DFT results

Compound; Symmetry; Case; Method; Result; experiment
cyclododecasulfur (S); -; -; HSEsol; computed smallest direct gap 3.312 eV; -
rhombohedral As2SSe2; R-3m, #166; ε_[11-20] = +1.2%, uniaxial; TM; computed smallest direct gap 0.550 eV; -
CsSnBr3; P4/mbm; +3% biaxial strain in the (001) plane, other dimensions held; r²SCAN; computed smallest direct gap 1.033 eV; -
triclinic C22H12N2O2S; P-1, #2; -; DSH; computed smallest direct gap 2.576 eV; -
tetragonal RbCuWO4; I-4, #82; ε_biax = +3% in the (001) plane, all other strains zero; HSE06; "computed smallest direct gap 3.559 eV; energy relative to the unstrained cell 4.038 meV/atom; mean in-plane stress, positive in tension 1.276 GPa"; -
TiTcPtAl; F-43m; -; sX-LDA; computed smallest direct gap 0.288 eV; -
wurtzite ZnSe; P6_3mc, #186; ε_[1-100] = -2.25%, uniaxial; HSE06; "computed smallest direct gap 2.312 eV; hole mass (harmonic mean over directions) 0.361 m_e; energy relative to the unstrained cell 2.861 meV/atom; uniaxial stress, positive in tension -1.732 GPa"; "unstrained ZnSe (wurtzite, P63mc): band gap = 2.8 eV (0 K, direct); unstrained ZnSe (zincblende, F-43m): hole mass = 0.6 m_e"
monoclinic ZrSn2S2Se4; Cm, #8; 2 GPa; r2SCAN+rVV10; computed smallest direct gap 0.983 eV; -
rhombohedral C4Cl3CoO4Ge; R3, #146; constrained to the C4Cl3CoO4Sn lattice; rVV10; computed smallest direct gap 2.532 eV; -
rhombohedral NaN3; -; -; HSEsol; "computed smallest direct gap 5.725 eV; hole mass (harmonic mean over directions) 2.058 m_e"; -
monoclinic Fr3CuAg2Sb2; C2/m, #12; -; HSE06; computed smallest direct gap 1.800 eV; -
ZrAs2O6F2; P-3m1; +1.2% uniaxial strain along [0001]; HSE06+D3; "computed smallest direct gap 5.888 eV; energy relative to the unstrained cell -0.151 meV/atom; uniaxial stress, positive in tension 0.171 GPa"; -
Ge4SSe3; Pm; +2% uniaxial strain along [010], other dimensions held; r2SCAN+rVV10; computed smallest direct gap 1.334 eV; -
orthorhombic ScCl3; Pmmn, #59; constrained to the YCl3 lattice; DSH; "computed smallest direct gap 6.362 eV; median energy of the optical transitions 12.22 eV"; -
tetragonal Pb3SeTe2; I4/mmm, #139; -; HSE06; computed smallest direct gap 0.735 eV; -
LiTa3O8; P21/c; -; r²SCAN; computed smallest direct gap 4.242 eV; -